{"formula": "double perovskite Ba₂ScTaO₆", "sg": "Fm3̄m, No. 225", "xc": "DFT-HSE06", "E_f [eV/atom]": -3.32}
{"formula": "Sr8Ca15ScSb16", "sg": "Cm", "xc": "DFT-HSE06", "density ρ [g/cm3]": 3.77, "energy above the lowest-energy combination of other phases [meV atom⁻¹]": 19}